{"compound": "V3AgS6", "space_group": "R-3, no. 148", "method": "PBEsol", "unit-cell parameter a [Å]": 5.455, "unit-cell edge length c [Å]": 20.23, "crystal density [g/cc]": 4.328, "mean distance to the closest neighbouring atom [Å]": 2.346, "closest atom–atom distance [Å]": 2.312}
{"compound": "Mg2ScWO6", "space_group": "R3", "system": "Sr substituting for Mg (site 2 of 2), 1 in 8", "method": "r2SCAN", "unit-cell parameter a [Å]": 5.284, "unit-cell edge length c [Å]": 13.92, "avg. dopant–NN distance (6 neighbors) [Å]": 2.480, "ΔV_atom/V_atom [%]": 3.154}